{"formula": "*AlCl3I → *AlCl3 + *I on the Al/Sc-terminated Al3Sc(111) facet", "xc": "rev-vdW-DF2", "r(Al···I) of the scissile bond in the transition structure [angstrom]": 2.86, "absolute value of the transition-state imaginary frequency, frozen slab [cm-1]": 69, "net Bader charge of the adsorbate at the transition state [e]": -0.86, "E_ZPE(TS) − E_ZPE(IS) [eV]": -0.01}
{"formula": "polar orthorhombic (Pca21) HfO2 with Sr on 6.25% of the cation sites and compensating vacancies on 3.12% of the O sites, with the dopants filling adjacent cation planes in turn, normal to the polar phase's b axis", "case": "unstressed Hf30Sr2O62 supercell, single-domain, long axis labelled 1, positive 3 along the polarization relative to the fluorite parent phase", "xc": "r²SCAN+rVV10", "remark": "not checked against measurements", "piezoelectric strain coefficient d33 [pm/V]": -1.4, "piezoelectric strain coefficient d31 [pm/V]": -3.7, "piezoelectric strain coefficient d32 [pm/V]": -2.0, "piezoelectric strain coefficient d15 [pm/V]": -5.8, "piezoelectric strain coefficient d24 [pm/V]": 4.6, "d33,f of a substrate-clamped film along the c axis [pm/V]": -3.12}
{"formula": "carbon", "sg": "Fd-3m", "case": "Se_{C}, neutral, defect concentration 1 × 10²⁰ cm⁻³", "xc": "r²SCAN + T-matrix and Boltzmann transport", "remark": "this method missed its lab check", "LTC at 300 K with the defect modelled solely by its mass difference ΔM [W m-1 K-1]": 587, "lattice thermal conductivity at 300 K with defect scattering from force-constant changes only [W m-1 K-1]": 451}
{"formula": "a-InGaZnO (In:Ga:Zn = 1:2:1)", "case": "Zn atom (neighbours O at 1.96, 1.98, 2.01 and 2.07 Å; nearest metal In at 2.89 Å; 4.21 Å from the defect) at an O vacancy (charge +1; the missing O was bonded to 3 Ga; nearest metals Ga at 1.8 Å, Ga at 1.9 Å, Ga at 2.1 Å, Zn at 2.7 Å and Ga at 3.6 Å)", "xc": "LAK on r²SCAN geometries", "remark": "not checked against measurements; a learned potential made the glass; the isotropic part lacks core polarization; this form is never the stable one in HSE06", "⁶⁷Zn isotropic hf coupling [MHz]": 11.4, "principal ⁶⁷Zn HFCC (smallest in magnitude) [MHz]": 10.5, "principal value of A(⁶⁷Zn) with the second-largest magnitude [MHz]": 10.8, "largest-magnitude principal component of the zinc-67 hyperfine interaction [MHz]": 13.0}
{"formula": "transition state for SiCl(CH3)3 + cyclo[OSiH2OSiH2] → Si(CH3)3(OSiH2OSiH2Cl) in the gas phase", "case": "singlet path; second reactant: a molecular model of a siloxane ring of two Si; surface modeled: silica", "xc": "ωB97X-D3(BJ)", "incipient Si–Cl bond distance [angstrom]": 2.47, "Mayer bond order of the incipient Si···Cl bond": 0.48}
{"formula": "gaseous CuCl(NCMe)", "case": "name: (acetonitrile)chlorocopper", "xc": "PBE0-D3(BJ)//ωB97X-D3(BJ)", "remark": "not checked against measurements; the double hybrid and the other functionals disagree", "VIE [eV]": 8.65, "adiabatic ionization potential [eV]": 8.59}
{"formula": "gaseous OsOF⁺", "case": "singlet, cation of: fluorooxoosmium", "xc": "ωB97M-V//ωB97X-D3(BJ)", "remark": "a ground state's spin is unsure; spin-contaminated", "S–T gap E_triplet − E_singlet (without ZPVE) [eV]": 0.11}
{"formula": "the gas-phase dissociative ionization e⁻ + SiF(OH)3 → SiF(OH)2 + OH⁺ + 2 e⁻", "xc": "r²SCAN-D4//ωB97X-D3(BJ)", "remark": "not checked against measurements", "reaction threshold energy from thermochemistry at 0 K [eV]": 18.62}
{"formula": "gaseous FeBr", "case": "name: iron monobromide", "xc": "B2GP-PLYP-D3(BJ)//ωB97X-D3(BJ)", "remark": "not checked against measurements; a ground state's spin is unsure", "VIE [eV]": 7.99, "adiabatic ionization potential [eV]": 7.87, "vertical electron affinity (VEA) [eV]": 1.48, "adiabatic electron affinity (AEA) [eV]": 1.56}
{"formula": "bare (111) surface of cubic bixbyite In2O3", "case": "Cl atom (in Cl3Hf; bonded to Hf, and to In of the surface) of the adsorbed product of the step HfCl4 → HfCl3* + Cl*, areal coverage of 0.56 per square nanometer", "xc": "r²SCAN ΔSCF on r²SCAN+rVV10 geometries", "remark": "not checked against measurements; the product may have lower forms", "E_B(Cl 2p3/2) − E_B(Cl 2p3/2, Cl bonded to Hf in HfCl4 gas) [eV]": -2.56, "initial-state Cl 2p3/2 chemical shift referenced to Hf-bonded Cl in the free HfCl4 molecule [eV]": -1.20, "core-hole screening part of the Cl 2p3/2 CLS relative to Cl bonded to Hf in an isolated HfCl4 molecule [eV]": -1.36}
{"formula": "CH3CH adsorbed on Co/Si-terminated CoSi(100)", "xc": "rev-vdW-DF2", "minimum bond length from adsorbed-species carbon to surface silicon [angstrom]": 1.86, "minimum bond length from adsorbed-species carbon to surface cobalt [angstrom]": 2.02, "minimum bond length from adsorbed-species hydrogen to surface cobalt [angstrom]": 1.74, "largest C-H bond length inside the adsorbate [angstrom]": 1.19, "C–C bond length in the adsorbate [angstrom]": 1.48}
{"formula": "Si–N bond cleavage by aqueous HF2⁻ in the silicon nitride cluster model Si(OH)3-NHSiH3", "case": "with 3 extra explicit water molecules and 1 M etchant, via an associative route", "xc": "r²SCAN-D4/SMD//B3LYP-D4", "remark": "this method missed its lab check", "relative Gibbs energy of the pre-reactive complex (25 °C, separated reactants as zero) [kJ mol⁻¹]": 1.3, "ΔG‡(TS1) vs. separated reactants (Si–F formation + H transfer, 25 °C) [kJ mol⁻¹]": 36.6, "relative free energy ΔG of the adduct IM1 at 25 °C (separated reactants taken as zero) [kJ mol⁻¹]": 23.6, "ΔG(TS2, 2 H transfers) vs. separated reactants at 25 °C [kJ mol⁻¹]": 39.0, "ΔG of the second intermediate vs. separated reactants (adduct, 25 °C) [kJ mol⁻¹]": -7.9, "ΔG(TS3, Si–N cleavage) vs. separated reactants at 25 °C [kJ mol⁻¹]": -1.9}
{"formula": "(010) surface of β-Ga2O3, hydroxylated with 5.8 terminal and 5.8 bridging OH groups per nm², following replacement of 8.7 of these groups per nm² with fluorine atoms", "case": "reaction OH(surface) + HF(g) → F(surface) + H2O(g), 1.37 nm² supercell", "xc": "rev-vdW-DF2//r²SCAN+rVV10", "remark": "not checked against measurements; a rebuilt layer, which a real surface needn't reach", "avg. reaction energy, zero to current coverage [eV]": -0.19, "interval-averaged reaction energy (coverage from 5.8/nm² to the current coverage) [eV]": -0.06}
{"formula": "moly disilicide", "sg": "I4/mmm", "case": "freestanding 0.68 nm (110) film, 3 layers of atoms, upper face decorated with ordered hydrogen adatoms (5.6 nm⁻²), J ∥ [1-1-1], T = 300 K", "xc": "PBEsol on rescaled r²SCAN geometries", "remark": "not checked against measurements", "width-normalized ballistic conductance at ΔE_F = -0.2 eV [G₀/nm]": 6.49, "width-normalized ballistic conductance at ΔE_F = -0.1 eV [G₀/nm]": 4.17, "width-normalized ballistic conductance at ΔE_F = +0.1 eV [G₀/nm]": 4.46, "width-normalized ballistic conductance at ΔE_F = +0.2 eV [G₀/nm]": 5.03}
{"formula": "the gas-phase dissociative electron attachment e⁻ + GeMeBr2 → GeMeBr⁻ + Br", "xc": "CCSD(T)//ωB97X-D3(BJ)", "remark": "not checked against measurements", "reaction threshold energy from thermochemistry at 0 K [eV]": 0.85}
{"formula": "diamond cubic elemental silicon", "sg": "Fd-3m", "case": "Ta_{i}", "xc": "DD-RSH-CAM", "remark": "a lower state may be missing; a charge may not be stable; this method missed its lab check", "most positive stable charge state [e]": 2}
{"formula": "a free-standing (101) film of 8 cation layers cut from polar orthorhombic (Pca21) HfO2", "case": "polar axis c, with 2 × (F⁻ added on the positive face and O replaced by F on the negative face) per 36 Å² cell", "xc": "PBEsol on r²SCAN+rVV10 geometries", "remark": "not checked against measurements; it may have no barrier to the lower form; only metastable", "vacuum level difference between the polar faces (positive minus negative) [eV]": 0.36}
{"formula": "one Mo atom on free-standing monolayer 1H-MoS2 with one S vacancy in the upper face", "case": "where it lands from below", "xc": "r²SCAN+rVV10", "Bader charge of Mo [e]": 0.91, "Mo magnetic moment (Hirshfeld) [Bohr magnetons]": 3.70, "total magnetization [Bohr magnetons]": 4, "d_min(Mo–S) [angstrom]": 2.41, "minimum Mo-Mo distance [angstrom]": 2.90}
{"formula": "amorphous Al2O3 film on amorphous SiO2", "case": "O atom (bonded to 3 Al at 1.78 to 1.94 Å; 3.5 Å from the defect's centre; 3.7 Å into the amorphous Al2O3 from the interface) at an O vacancy (charge 0; 4.4 Å into the amorphous Al2O3 from the interface) in a stack", "xc": "HSE06 ΔSCF", "remark": "atoms' shifts narrowly missed their lab check; one small model of the interface; includes a wider rearrangement of the stack; atoms move off their sites", "O 1s core-level shift (CLS) referenced to the same atom in the defect-free cell [eV]": 0.16}
{"formula": "2H-MoS2 (P63/mmc) containing 2.3×10²¹ cm⁻³ substitutional Nb_Mo defects (12.5% of Mo sites)", "case": "periodically doped bulk layered solid, neutral dopants, cell held at the pristine r2SCAN+rVV10 size and shape, no spin-orbit interaction", "xc": "r²SCAN on r²SCAN+rVV10 geometries", "remark": "not checked against measurements", "energy of the VBM above the Fermi level for the undoped host at the same hole concentration, assuming rigid bands [eV]": 0.709, "rigid-band density of states at the Fermi level of the undoped host at the same hole concentration [per eV per cm³]": 8.5e+21}
{"formula": "aqueous cleavage of the In-N bond of [In(OH)3-NH2]⁻ (a cluster model of InN in an alkali) by acid hydrolysis with H3O⁺", "case": "3 additional explicit water molecules, 1 M etchant, hydrolysis", "xc": "ωB97M-V/C-PCM//B3LYP-D4", "remark": "this method missed its lab check; includes the metal's uptake of water; the metal may hold too few waters", "relative Gibbs energy of the pre-reactive complex (25 °C, separated reactants as zero) [kJ mol⁻¹]": -136.3, "Gibbs energy of activation Δ‡G from separated reactants (indium–nitrogen bond cleavage, T = 25 °C) [kJ mol⁻¹]": -89.2, "relative Gibbs energy of the post-reaction complex (25 °C, separated reactants as zero) [kJ mol⁻¹]": -113.0}
{"formula": "gas-phase reaction Hf(OEt)4 + H2S → Hf(OEt)3(SH) + EtOH", "xc": "ωB97M(2)//PBE0-D3(BJ)", "remark": "not checked against measurements; the saddle lies below the separated products; the barrier from the reactants' complex may be much higher", "enthalpy of activation, ΔH‡, at T = 298 K for a single step, with separated reactants as the zero of enthalpy [kJ mol⁻¹]": 9.7}
{"formula": "OH-terminated amorphous Al2O3 (7.2 OH nm⁻²)", "case": "C atom (in C3H9Si; bonded to 3 H and Si; one of 3 alike) of the adsorbed product of the step O-H* + SiMe3(NMe2) → O-SiMe3* + HNMe2, areal coverage of 0.90 per square nanometer", "xc": "r²SCAN+rVV10", "remark": "one small patch, and a learned potential made the glass; the surface is metastable, as it has a lower form; the product may have lower forms", "internuclear distance of the carbon-hydrogen bond [angstrom]": 1.09, "internuclear distance of the carbon-silicon bond [angstrom]": 1.88, "vertical position with respect to the top non-H surface atom prior to adsorption [angstrom]": 0.8}
{"formula": "wz-ZnO with a cation-site Mg concentration of 66.7%", "case": "(0001) thin film, -3% epitaxial strain, one Mg32Zn16O48 SQS supercell, lowest unconstrained path found for ferroelectric switching of 48 f.u.", "xc": "r²SCAN+rVV10", "volume per cation site (TS) [Å3]": 23.28, "c/a ratio at the transition state": 1.705, "calculated energy gap (at the transition state) [eV]": 2.87}